Computed values

Compound & Symmetry & Theory & Result \\
\hline
orthorhombic PrVO3 & - & r2SCAN+rVV10 & compression modulus 188 GPa \\
La3Zn3Ga2 & Cmcm, no. 63 & r2SCAN+rVV10 & enthalpy of formation -0.53 eV per atom \\
YCo2GeC & Cmcm, no. 63 & r²SCAN & enthalpy of formation -0.45 eV per atom \\
Ag3V4O12 & P1, no. 1 & r²SCAN & relative area of the most exposed facet family in the Wulff construction 30 % \\